Computed values

| formula | space group | case | theory | remark | work function Φ [eV] |
|---|---|---|---|---|---|
| VGeSb | P4/nmm | (100) surface, 5.4 Å film | PBEsol | - | 4.47 |
| FeCo<sub>6</sub>Ni<sub>2</sub> | - | (001) film, about 10 Å thick (on the ordered crystal's own axes) | MS-PBEl | - | 4.30 |
| MoReS<sub>4</sub> | C2/m | sheet, 2 layers | HSE06+D3(BJ) | - | 6.12 |
| VGaO<sub>2</sub> | - | (11-20) film, about 8 Å thick (on the ordered crystal's own axes) | HSE06 | - | 3.82 |
| Sc<sub>3</sub>Zn<sub>2</sub>In(110) slab | P4/mmm | 11.7 Å film | HSEsol | - | 4.03 |
| AlPSiS | - | neutral antisite sulfur on the phosphorus sublattice (S<sub>P</sub>) in a sheet, 48-atom cell | WC | doubtful: the cell's symmetry or starting geometry may have kept it from a lower structure | 4.21 |
| Zr3Ti2TaN6 | C2/m | (010) surface, 4.7 Å film | HISS | - | 2.74 |
| LaIrCoO<sub>6</sub>(11-20) slab | P312 | 10.1 Å film | r2SCAN+rVV10 | doubtful: the run may have ended in a false, metastable or unconverged electronic or spin state | 5.98 |
| NbFeNi<sub>2</sub>(100) slab | I4/mmm | 9.0 Å film | r2SCAN | doubtful | 4.30 |
| Hf<sub>3</sub>Fe<sub>2</sub>In(101) slab | P4/mmm | 11.7 Å film | vdW-DF-cx | - | 3.42 |
| La<sub>3</sub>AuZn<sub>2</sub> | - | (110) film, about 8 Å thick, with Hg for the outermost Au | PBEsol | - | 3.31 |
| Ta<sub>4</sub>W<sub>2</sub>Mo<sub>3</sub>(10-10) slab | P-3m1 | 7.8 Å film | r2SCAN | - | 4.05 |